| Compound | Space group | Functional | Result |
|---|---|---|---|
| lanthanum platinum silicide (La$_{5}$Pt$_{2}$Si$_{2}$) | Cmce | r2SCAN | EFG tensor eigenvalue V$_{zz}$ for Pt -4.63 ×10²¹ V/m²; EFG asymmetry parameter η at the Pt site 0.51 |
| PaIrAl$_{5}$ intermetallic | P4/mmm | r2SCAN | EFG tensor eigenvalue V$_{zz}$ for Ir -4.96 ×10²¹ V/m²; EFG asymmetry parameter η at the Ir site 0.00; Ir quadrupolar coupling magnitude 97.8 MHz; highest nuclear quadrupole resonance frequency of iridium 48.9 MHz |